Ru(0001) surface with a 1/4 ML p(2×2) oxygen adlayer in hcp hollow sites, surface Ru atom (bonded to 9 Ru, and to S of the adsorbate; 1.2 Å below the adsorbate-free surface's top heavy atom) beside intact adsorbed thiophene, coverage 0.99 × 10¹⁴ cm⁻² | r2SCAN on r2SCAN+rVV10 geometries (remark: partly dissociated, with a bond stretched by over 18%; a bond of the surface opens) | Bader charge of Ru (ground state): 0.08 e | Bader charge of Ru (with the core hole, counting its charge): -0.24 e
bare RuAl(110), surface Ru atom (bonded to H, 6 Al and 4 Ru, and to Si of the adsorbate; 0.2 Å above the adsorbate-free surface's top heavy atom) beside intact adsorbed SiH3, coverage 1.00 per nm² | r2SCAN on r2SCAN+rVV10 geometries (remark: partly dissociated, with a bond stretched by over 18%; at best metastable, as a reacted form is lower) | Bader charge of Ru (ground state): -1.49 e | Bader charge of Ru (with the core hole, counting its charge): -1.39 e